DFT results

compound & space group & method & remark & result \\
\hline
GaSi₂P & R3m & a model fitted to full electron-phonon transport (PBEsol, on bands fitted to HSE06's, with spin-orbit coupling) & not converged & peak directionally averaged thermoelectric power factor for holes, predicted by a model fit to full matrix elements 30 μW/(cm K²) \\
Sm₂O₂S & P3̄m1 & a model fitted to full electron-phonon transport (PBEsol, on bands fitted to HSE06's) & - & peak directionally averaged thermoelectric power factor for holes, predicted by a model fit to full matrix elements 5.5 μW/(cm K²); highest direction-averaged electron power factor (PF), modelled by a fit to full matrix elements 4.8 μW/(cm K²) \\
ZnBe₂Te₃ & Cc & a model fitted to full electron-phonon transport (PBEsol, on bands fitted to HSE06's, with spin-orbit coupling) & - & peak directionally averaged thermoelectric power factor for holes, predicted by a model fit to full matrix elements 18 μW/(cm K²) \\
sulvanite-type Cu₃NbS₄ & - & a model fitted to full electron-phonon transport (PBEsol, on bands fitted to HSE06's, with spin-orbit coupling) & - & peak directionally averaged thermoelectric power factor for holes, predicted by a model fit to full matrix elements 39 μW/(cm K²) \\